1. O-doped Cu Σ5(210) grain boundary (interstitial site 2, 2× cell): r²SCAN grain boundary segregation energy per defect -1.10 eV, grain boundary energy per unit area 0.39 J m⁻², GB excess volume 0.602 Å